{"compound": "BaAu₂SiSe₂Te₂", "space_group": "C2, #5", "method": "DFT-LDA", "remark": "doubtful: it relaxed to a cell whose proportions differ from the given one's by over 8%", "energy of formation [eV per atom]": -0.58}
{"compound": "TaPt", "space_group": "P4/mmm", "method": "r2SCAN-L", "energy of formation [eV per atom]": -0.59}
{"compound": "RbPbIrH6", "space_group": "F-43m", "method": "DFT (PBEsol)", "energy of formation [eV per atom]": -0.15}
{"compound": "In₄As₂NP", "space_group": "Cm, #8", "method": "DFT (PBEsol)", "energy of formation [eV per atom]": -0.01}
{"compound": "HfPt₂Si₂", "space_group": "I4/mmm, #139", "method": "DFT (PBEsol)", "energy of formation [eV per atom]": -0.78}
{"compound": "Mg₂ZrSO₃", "space_group": "Cm, #8", "method": "r2SCAN meta-GGA", "energy of formation [eV per atom]": -2.76}
{"compound": "SrPdSi₃", "space_group": "I4mm, #107", "method": "mBEEF", "energy of formation [eV per atom]": -0.48}
{"compound": "Zr2CrN", "space_group": "R-3m", "method": "PET-OMat-S (machine-learned potential)", "energy of formation [eV per atom]": -0.62}
{"compound": "TiV₂", "space_group": "Fd3̄m, #227", "method": "HSE06 hybrid DFT", "energy of formation [eV per atom]": 0.13}
{"compound": "Cu3AlS4", "space_group": "I-42m", "method": "MS-B86bl", "energy of formation [eV per atom]": -0.41}
{"compound": "ScZrRuZn", "space_group": "F4̄3m, #216", "method": "HSE06 hybrid DFT", "remark": "doubtful: it includes the strain energy of another functional's geometry", "energy of formation [eV per atom]": -0.54}
{"compound": "NiCu2Sn2", "space_group": "P-6m2", "method": "HSE06 hybrid DFT", "energy of formation [eV per atom]": -0.15}